First-principles data

r²SCAN-D4//ωB97X-D3(BJ) run on gas-phase oxygen transfer Pt(CH3)2(cod) + N2O → PtO(CH3)2(cod) + N2, cod: 1,5-cyclooctadiene (remark: the same calculation in ωB97M-V missed its lab check on activation energies) finished: activation enthalpy ΔH‡ at 298 K for the singlet pathway from isolated reactants = 182.7 kJ mol⁻¹
transition-state theory on ωB97M-V//r²SCAN+rVV10 run on amorphous HfO2 surface with an OH density of 6.7 nm⁻², HfCl4 adsorbed on a full inhibitor layer of iodoethane (bound by EtI → C2H5* + I*; 1.7 per nm²), 1.19 nm² supercell, gas pressure 10 Pa (remark: not checked against measurements; one patch of a glass that a learned potential made; with estimated vibrations) finished: log10 of the equilibrium fractional coverage by the intact molecule at 250 °C, ignoring reactions = 0.0
r²SCAN+rVV10 run on wz-GaN with a cation-site In concentration of 16.7%, (0001) epitaxial film, +1% biaxial strain, alloy modeled by one Ga40In8N48 SQS finished: density (ρ) = 6.260 g/cm³, effective polar phonon frequency normal to the c axis = 522 1/cm, effective polar phonon frequency along c = 502 1/cm
HISS run on monoclinic ZrO2, interstitial H, spin-polarized, total moment 0 μB at charge state +1 and 1 μB at charge state 0 (remark: one charge is never the lowest (negative U); the host also self-traps holes; such values missed their lab check) finished: photoluminescence linewidth at 0 K for recombination of a valence-band hole with the defect in charge state 0 = 0.57 eV